crystal & symmetry & functional & result \\
\hline
orthorhombic sodium triselenide & Pnma & r²SCAN shifted to the HSE06 gap & index of refraction along a at a wavelength of 589 nm 3.67; b-axis refractive index at 589 nm 1.94; real part of the refractive index for E ∥ c at 589 nm 3.07 \\
monoclinic LuAsP4 & P21/m & r²SCAN shifted to the HSE06 gap & refractive index at 6° from [001] at a wavelength of 589 nm 3.68; b-axis refractive index at 589 nm 4.07; refractive index nearly perpendicular to (100) at a wavelength of 589 nm 4.29 \\
monoclinic SnSbF5 & Cc & r²SCAN shifted to the HSE06 gap & refractive index at 589 nm for light polarized at 36° to a 1.75; refractive index at 47° from [001] at a wavelength of 589 nm 1.82; b-axis refractive index at 589 nm 1.83 \\
tetragonal sodium copper oxide (NaCuO) & I4/mmm & r²SCAN shifted to the HSE06 gap & ordinary-ray index of refraction at a wavelength of 589 nm 2.19; real part of the refractive index for E ∥ c at 589 nm 2.02 \\
tetragonal Ag2SeF6 & P42/mnm & r²SCAN shifted to the HSE06 gap & ordinary-ray index of refraction at a wavelength of 589 nm 1.82; real part of the refractive index for E ∥ c at 589 nm 1.83 \\
monoclinic ordered AgInTe1.5Se0.5 & C2 & r²SCAN+rVV10 shifted to the HSE06 gap & refractive index at 57° from [001] at a wavelength of 589 nm 3.37; b-axis refractive index at 589 nm 3.41; refractive index at 589 nm for light polarized at 30° to a 3.46 \\
WMoSe4 & P-6m2 & r²SCAN shifted to the HSE06 gap with spin–orbit coupling & ordinary-ray index of refraction at a wavelength of 589 nm 4.65; real part of the refractive index for E ∥ c at 589 nm 3.34 \\
monoclinic InNaTeS & Cc & r²SCAN+rVV10 shifted to the HSE06 gap & refractive index at 8° from [001] at a wavelength of 589 nm 2.42; refractive index nearly perpendicular to (100) at a wavelength of 589 nm 2.62; b-axis refractive index at 589 nm 2.65 \\
monoclinic FeSeO3F & P21/c & r²SCAN+U shifted to the HSE06 gap & b-axis refractive index at 589 nm 1.91; refractive index nearly perpendicular to (100) at a wavelength of 589 nm 2.03; refractive index at 5° from [001] at a wavelength of 589 nm 2.11 \\
monoclinic barium cadmium tin fluoride (BaCdSn2F8) & P2/m & r²SCAN+rVV10 shifted to the HSE06 gap & index of refraction along a at a wavelength of 589 nm 1.72; b-axis refractive index at 589 nm 1.75; real part of the refractive index for E ∥ c at 589 nm 1.96 \\
rhombohedral cesium protactinium fluoride (CsPaF6) & R-3 & r²SCAN shifted to the HSE06 gap & ordinary-ray index of refraction at a wavelength of 589 nm 1.51; real part of the refractive index for E ∥ c at 589 nm 1.53 \\
monoclinic sodium calcium americium oxide (Na3Ca2AmO6) & C2/m & r²SCAN shifted to the HSE06 gap & refractive index along c* at a wavelength of 589 nm 1.86; b-axis refractive index at 589 nm 1.96; index of refraction along a at a wavelength of 589 nm 1.97 \\
monoclinic sodium scandium chloride (Na2Sc3Cl8) & Cm & r²SCAN shifted to the HSE06 gap & index of refraction for 589 nm light polarized perpendicular to the bc-plane 1.80; b-axis refractive index at 589 nm 2.74; real part of the refractive index for E ∥ c at 589 nm 2.97 \\
monoclinic lanthanum magnesium technetium oxide (La2MgTcO6) & C2/m & r²SCAN shifted to the HSE06 gap & refractive index nearly perpendicular to (100) at a wavelength of 589 nm 2.18; refractive index for 589 nm light polarised at an angle of 12° to the b-axis 2.21; refractive index at 11° from [001] at a wavelength of 589 nm 2.24 \\
monoclinic MgHTe & C2/m & r²SCAN+rVV10 shifted to the HSE06 gap & refractive index at 10° from [001] at a wavelength of 589 nm 2.22; b-axis refractive index at 589 nm 2.30; refractive index at 589 nm for light polarized at 11° to a 2.32 \\
rhombohedral potassium lanthanum zirconium selenide (K3La3ZrSe8) & R-3m & r²SCAN+rVV10 shifted to the HSE06 gap & ordinary-ray index of refraction at a wavelength of 589 nm 2.64; real part of the refractive index for E ∥ c at 589 nm 2.34 \\
monoclinic calcium niobium tungsten oxide (Ca2NbWO6) & P21/c & r²SCAN+U shifted to the HSE06 gap & refractive index approximately perpendicular to (001) at a wavelength of 589 nm 1.87; b-axis refractive index at 589 nm 1.85; refractive index at 589 nm for light polarized at 8° to a 1.98 \\
monoclinic NiTiP2O8 & P21/m & r²SCAN+U shifted to the HSE06 gap & refractive index at 589 nm for light polarized at 33° to a 1.87; refractive index for 589 nm light polarised at an angle of 6° to the b-axis 1.87; refractive index at 34° from [001] at a wavelength of 589 nm 1.96 \\
monoclinic tantalum trisulfide & P21/m & r²SCAN+rVV10 shifted to the HSE06 gap & refractive index at 589 nm for light polarized at 16° to a 3.30; b-axis refractive index at 589 nm 3.56; refractive index at 34° from [001] at a wavelength of 589 nm 5.22 \\
monoclinic thallium bismuth fluoride (TlBiF4) & P21/m & r²SCAN shifted to the HSE06 gap with spin–orbit coupling & refractive index at 25° from [001] at a wavelength of 589 nm 1.94; refractive index at 589 nm for light polarized at 32° to a 2.02; b-axis refractive index at 589 nm 2.06 \\
monoclinic TlGeIBr2 & Cm & r²SCAN+rVV10 shifted to the HSE06 gap & refractive index at 589 nm for light polarized at 3° to a 2.79; b-axis refractive index at 589 nm 2.80; refractive index approximately perpendicular to (001) at a wavelength of 589 nm 3.24 \\
tetragonal Cs-Ca-Cd-Bi compound Cs2CaCdBi2 & P-4m2 & r²SCAN shifted to the HSE06 gap with spin–orbit coupling & ordinary-ray index of refraction at a wavelength of 589 nm 3.29; real part of the refractive index for E ∥ c at 589 nm 3.38 \\
Ba2CeCu2S5 & C2/m & r²SCAN shifted to the HSE06 gap & refractive index at 589 nm for light polarized at 3° to a 2.59; refractive index approximately perpendicular to (001) at a wavelength of 589 nm 3.23; b-axis refractive index at 589 nm 3.19 \\
orthorhombic potassium copper vanadium sulfide (K2CuVS4) & Fddd & r²SCAN+rVV10 shifted to the HSE06 gap & index of refraction along a at a wavelength of 589 nm 2.81; b-axis refractive index at 589 nm 2.52; real part of the refractive index for E ∥ c at 589 nm 2.41 \\